Compound	Space group	Theory	Remark	Calculated band gap [eV]	experiment
LiSrBS3	Pnma	an optimally tuned hybrid with spin-orbit coupling	-	4.38	-
monoclinic Na4Sn3S8	C2/c, monoclinic	an optimally tuned hybrid with spin-orbit coupling	-	3.49	-
trigonal ZnCoB4C16N16	P-3m1, trigonal	HSE06	-	4.13	-
orthorhombic AgMg2AlS4	Pmn2_1, orthorhombic	DD-RSH-CAM with spin-orbit coupling	-	4.72	-
orthorhombic Li3La3In8	Immm, orthorhombic	r2SCAN+rVV10	-	0.00	-
orthorhombic Bi2O2(SO4)	Pnma, orthorhombic	HSE06	-	3.88	-
monoclinic CaSb2F8	C2/m, monoclinic	HSE06	-	5.82	-
monoclinic KLa2NbO6	C2/m, monoclinic	HSE06	-	5.27	-
NaBeSb	P63/mmc	r2SCANh	-	1.63	-
Sc5SbTe5	Cm	r²SCAN	-	0.00	-
trigonal AlSiSe3	P-31m, trigonal	G0W0 with spin-orbit coupling	-	2.92	-
monoclinic HgNO2	P2_1/c, monoclinic	HSE06	-	3.19	-
monoclinic Sr7SnNb16O32	Cm, monoclinic	r2SCANh	-	1.02	-
monoclinic BaHf(PO4)2	C2/m, monoclinic	HSE06	-	6.82	-
Ho2Pt2O7 pyrochlore	-	r²SCAN	4f levels left out	1.85	-
orthorhombic Mg2HgS3	Fdd2, orthorhombic	r2SCAN+rVV10	-	2.19	-
rhombohedral TlTmS2	R-3m, rhombohedral	r2SCAN+rVV10	4f levels left out	1.53	-
NiSnF4	P-1	HSE06	-	4.45	-
Na3BN2	P21/c	HSE06	-	2.93	-
NaTaWO6	Imma	DD-r2SCANH with spin-orbit coupling	-	4.97	-
CdInAsS	R3m	evGW0	-	1.09	-
chalcopyrite CuGaSe2	I-42d	HSE06+D3	-	1.55	band gap = 1.7 eV (chalcopyrite)
rhombohedral La5Te4I	R-3m, rhombohedral	r2SCAN+rVV10	-	0.00	-
hexagonal Cd(OH)Cl	P6_3mc, hexagonal	HSE06	-	4.06	-